According to optB88-vdW//rev-vdW-DF2, the reaction cyclo[CCCH2CHCCHCH2CH]* + O* → cyclo[CCCH2CHCCCH2CH]* + OH* on Ir(111) (remark: not checked against measurements) has a reaction energy E_rxn, non-interacting separate adsorbates of 0.20 eV.
According to optB88-vdW//rev-vdW-DF2, the reaction dmbd* + O* → CH3C(CH)C(CH2)CH3* + OH* on Ru(0001) (dmbd: 2,3-dimethylbutadiene) (remark: not checked against measurements) has a reaction energy E_rxn, non-interacting separate adsorbates of 0.32 eV.
According to optB88-vdW//rev-vdW-DF2, the reaction Rh(CH2CHCH2)(CO)2* + H* → Rh(CO)2* + CH3CHCH2* on Rh(111) (remark: this method puts whole depositions too far uphill) has a reaction energy E_rxn, non-interacting separate adsorbates of 0.22 eV.
At the rev-vdW-DF2 on r2SCAN+rVV10 geometries level, the reaction Si-Si + HCl → Si-Cl + H-Si of one molecule with one Si-Si bond in amorphous SiC:H dielectric whose H atomic fraction is 42% (represented by Si₄₀C₄₄H₆₀) (single reaction site chosen for low ETS, 2.4 Å bond, first shell of attacked Si: 3 C and 1 Si, of leaving Si: 3 C and 1 Si, θ at the leaving atom = 96°, 101° and 118° relative to the bond) (remark: the same calculation in r2SCAN+rVV10 missed its lab check on reaction energies; the glass is a bond-switching model; other bonds change too) shows an energy of the product minus that of the free molecule plus the empty glass of -0.25 eV.
At the ωB97M-V//r2SCAN+rVV10 level, the reaction N-H* + Ru(EtCp)2 → N-Ru(EtCp)* + EtCpH (Ru(EtCp)2 = bis(ethylcyclopentadienyl)ruthenium) at a full inhibitor layer of dichlorodimethylsilane (bound by SiMe2Cl2 + H* → SiC2H6Cl* + HCl; 2.6 per nm²) on amorphous Si₃N₄ with surface densities of 4.3 NH₂ and 4.3 NH per nm² (surface cell area 1.16 nm²) (remark: not checked against measurements; its edge-sharing tetrahedra may be unusually reactive; one patch of a glass that a learned potential made; the slab has a lower form) shows a reaction energy from the separated reactants to the adsorbed products of 3.15 eV.
According to RPBE//r2SCAN+rVV10, the reaction Cl* + H* → HCl(g) (recombinative desorption) at the two atoms of one dimer (Si-Cl and Si-H) on H-precovered Si(001)-(2×1), reaction site excepted, with one Sn atom as the nearest non-bonded top-layer neighbour of like type (2.36 nm² supercell) (remark: not checked against measurements) has a ΔE_rxn (separated products) of 2.48 eV.
According to optB88-vdW//r2SCAN+rVV10, the reaction Ru(EtCp)2 → C14H17Ru* + H* (by C-H scission; Ru(EtCp)2 = bis(ethylcyclopentadienyl)ruthenium) at a full inhibitor layer of acetic acid (bound by AcOH + OH* → C2H3O2* + H2O; 5.7 per nm²) on wurtzite CoO(0001) with 5.7 bridging OH per nm² (a model of cobalt's native oxide) (1.40 nm² cell) (remark: not checked against measurements; this method nearly closes the oxide's gap) has a reaction energy from the separated reactants to the adsorbed products of 1.58 eV.
At the r2SCAN+rVV10//rev-vdW-DF2 level, CHCC* decomposition to CH* + C2* on an Si-terminated IrSi(011) slab with axes labelled so that b < a < c (remark: not checked against measurements) shows a reaction energy E_rxn, non-interacting separate adsorbates of 0.99 eV.
At the rev-vdW-DF2 level, Ni(CO)₄* → Ni(CO)₃* + CO* on the Ni/Si-terminated NiSi(010) surface (b < a < c) (remark: this method puts whole depositions too far uphill) shows a reaction energy E_rxn, non-interacting separate adsorbates of -0.80 eV.
At the r2SCAN+rVV10//rev-vdW-DF2 level, the reaction Hdmap* → dmap* + H* on Al-terminated θ-CuAl2(001) (Hdmap: 1-dimethylamino-2-propanol, dmap: 1-dimethylamino-2-propoxide) (remark: not checked against measurements) shows a reaction energy E_rxn, non-interacting separate adsorbates of -1.42 eV.
According to r2SCAN+rVV10//rev-vdW-DF2, the reaction Mo(OH)* + H* → Mo* + H2O* on Mo/N-terminated β-Mo2N(001) (remark: this method puts whole depositions too far uphill) has a reaction energy E_rxn, non-interacting separate adsorbates of 1.49 eV.
At the HSE06-D3(BJ)//r2SCAN+rVV10 level, the reaction Ga-O-H* + Hf(NMe2)4 → Ga-O-Hf(NMe2)3* + HNMe2 (next cycle's ligand exchange; following O-H* + GaMe3 → O-GaMe2* + CH4 and then O-GaMe2* + H2O → O-GaMe(OH)* + CH4 and then O-GaMe(OH)* + H2O → O-Ga(OH)2* + CH4; the grafted Ga is bonded to one O and one OH of the surface) on OH-terminated α-cristobalite SiO₂(101), 4.9 single SiOH/nm² (1.63 nm² supercell) (remark: not checked against measurements) shows a reaction energy ΔE, separated reactants → separated products, at the most favorable site found of -1.76 eV.
According to rev-vdW-DF2, the reaction ScI3* + H* → ScI2* + HI* on Sc/Si-terminated ScSi(010) (axes c < a < b) (remark: this method puts whole depositions too far uphill) has a reaction energy E_rxn, non-interacting separate adsorbates of 2.87 eV.
According to r2SCAN on r2SCAN+rVV10 geometries, the reaction B-O + NH3 → B-NH2 + H-O of one molecule with one B-O bond in amorphous Si₂₈B₆P₄O₇₅ (BPSG, 3 B : 2 P : 14 Si) (at a single typical bond 1.37 Å long, where the attacked boron has 3 B–O bonds and the leaving oxygen has 1 O–B and 1 O–Si bonds 138° apart) (remark: the same calculation in r2SCAN+rVV10 missed its lab check on reaction energies; the glass is a bond-switching model) has an energy of the product minus that of the free molecule plus the empty glass of 0.47 eV.
According to RPBE//rev-vdW-DF2, the reaction Mo(PhEt)2* → Mo(cyclo[C(CHCH3)CHCHCHCHCH])(PhEt)* + H* on Mo(110) (PhEt: ethylbenzene) (remark: this method puts whole depositions too far uphill) has a reaction energy E_rxn, non-interacting separate adsorbates of -2.18 eV.
At the optB88-vdW//rev-vdW-DF2 level, H loss from SiHF* to give SiF* and H* on Si-terminated C49-TiSi₂(021) (a axis shortest, b axis longest) (remark: not checked against measurements) shows a reaction energy E_rxn, non-interacting separate adsorbates of -0.37 eV.
At the optB88-vdW//rev-vdW-DF2 level, the conversion of adsorbed RhCl₃ and adsorbed hydrogen into adsorbed RhCl₂ and adsorbed HCl on Al/Rh-terminated RhAl(110) (remark: this method puts whole depositions too far uphill) shows a reaction energy E_rxn, non-interacting separate adsorbates of 0.53 eV.
According to optB88-vdW//rev-vdW-DF2, cleavage of hydrogen from surface-bound CH₃CH₂CH₂, with CH₃CH₂CH and H both staying adsorbed, on tetragonal MoSi₂(112) terminated by silicon (remark: not checked against measurements) has a reaction energy E_rxn, non-interacting separate adsorbates of 0.41 eV.
According to rev-vdW-DF2, *C₂H₅ → *C₂H₄ + *H on Al₃Ti(110) (Al-terminated) (remark: not checked against measurements) has a reaction energy E_rxn, non-interacting separate adsorbates of 0.53 eV.
According to rev-vdW-DF2, the fragmentation of adsorbed SiH₃SiH₂SiH₂ into SiH₂SiH₂ and SiH₃ adspecies on Si-terminated NbSi₂(101̄2) (remark: not checked against measurements; an adsorbate has partly split) has a reaction energy E_rxn, non-interacting separate adsorbates of -0.83 eV.
At the HSE06-D3(BJ)//r2SCAN+rVV10 level, the reaction [C2H5O]* + Mo(NtBu)2(NMe2)2 → NMe2* + [C2H5O]Mo(NtBu)2(NMe2) (Mo(NtBu)2(NMe2)2 = bis(tert-butylimido)bis(dimethylamido)molybdenum) at a full inhibitor layer of ethanol (bound by EtOH + OH* → C2H5O* + H2O; 5.4 per nm²) on amorphous Al2O3 with 7.2 OH per nm² (1.11 nm² cell) (remark: not checked against measurements; in the adsorbed product the ligand only bridges to the surface; one patch of a glass that a learned potential made; the slab has a lower form) shows a reaction energy from the separated reactants to the adsorbed products of 0.80 eV.
According to optB88-vdW//rev-vdW-DF2, the reaction Al(N(CH3)2)2(Cp)* → Al(N(CH3)2)(Cp)* + N(CH3)2* on Al-terminated RuAl(100) (remark: this method puts whole depositions too far uphill) has a reaction energy E_rxn, non-interacting separate adsorbates of 0.57 eV.
According to r2SCAN+rVV10//rev-vdW-DF2, the reaction NiCp(NO)* → Ni(Cp)* + NO* on Ni-terminated δ-Ni2Si(100) (axes b < a < c) (remark: this method puts whole depositions too far uphill) has a reaction energy E_rxn, non-interacting separate adsorbates of -0.01 eV.
According to r2SCAN+rVV10//rev-vdW-DF2, the reaction Ta(HBr)(NH)Br3* → Ta(NH)Br3* + HBr* on N-terminated ε-TaN(10-11) (remark: this method puts whole depositions too far uphill) has a reaction energy E_rxn, non-interacting separate adsorbates of -0.98 eV.
According to RPBE//rev-vdW-DF2, Ni(111): cyclo[CH₂CH₂CH₂CH₂CH₂]* → cyclo[CH₂CH₂CH₂CH₂CH]* + H* (remark: not checked against measurements) has a reaction energy E_rxn, non-interacting separate adsorbates of 0.77 eV.
At the ωB97M-V//r2SCAN+rVV10 level, the reaction H* + H* → H2(g) (recombinative desorption) with one atom from each of two neighbouring top atoms that aren't dimerised (SiH-H and SiH-H) on H-covered Ge(001)-2×1, with its top layer of Si (2.56 nm² supercell) (remark: not checked against measurements) shows a ΔE_rxn (separated products) of 0.41 eV, an energy change of reaction up to the adsorbed products of 0.39 eV and a ΔE_des of the gaseous product of 0.02 eV.
According to rev-vdW-DF2, *SiF₂I₂ → *SiF₂I + *I on CoSi₂(111) (Si-terminated) (remark: not checked against measurements) has a reaction energy E_rxn, non-interacting separate adsorbates of -1.38 eV.
According to rev-vdW-DF2//r2SCAN+rVV10, the reaction [C2H5O]* + Hf(NMe2)4 → NMe2* + [C2H5O]Hf(NMe2)3 (Hf(NMe2)4 = tetrakis(dimethylamido)hafnium) at a full inhibitor layer of ethanol (bound by EtOH + OH* → C2H5O* + H2O; 4.5 per nm²), less one molecule per cell, on hydroxylated m-ZrO₂(1̄11), bridging OH coverage 4.5 nm⁻² (surface cell area 1.33 nm²) (remark: not checked against measurements) has an E(separated products) − E(separated reactants) of 1.87 eV.
According to ωB97M-V//r2SCAN+rVV10, the reaction O-H* + Hf(NMe2)4 → O-Hf(NMe2)3* + HNMe2 (Hf(NMe2)4 = tetrakis(dimethylamido)hafnium) at a full inhibitor layer of trichloro(propyl)silane (bound by Si(nPr)Cl3 + H* → SiC3H7Cl2* + HCl; 2.5 per nm²) on non-crystalline HfO₂ with 6.7 surface OH groups per square nanometer (surface cell area 1.19 nm²) (remark: not checked against measurements; a surface atom is drawn up, over an unknown barrier; one patch of a glass that a learned potential made; other bonds change too) has a reaction energy from the separated reactants to the adsorbed products of -1.22 eV.
At the r2SCAN+rVV10 level, the reaction Si-H* + MoCp2H2 → Si-MoH(C5H5)2* + H2 (MoCp2H2 = bis(cyclopentadienyl)dihydridomolybdenum) on Si(100)-(2×1), with one H on each dimer atom (1.18 nm² cell) (remark: not checked against measurements) shows a reaction energy from the separated reactants to the adsorbed products of -0.77 eV, an E(separated products) − E(separated reactants) of -0.71 eV and a gaseous product desorption energy of 0.06 eV.
At the RPBE//rev-vdW-DF2 level, SiI₂CH₃* → SiICH₃* + I* on Si-terminated TiSi(210) (b < c < a) (remark: not checked against measurements) shows a reaction energy E_rxn, non-interacting separate adsorbates of 0.01 eV.
According to rev-vdW-DF2, CoHCl* → CoCl* + H* on Co(0001) (remark: this method puts whole depositions too far uphill) has a reaction energy E_rxn, non-interacting separate adsorbates of -0.05 eV.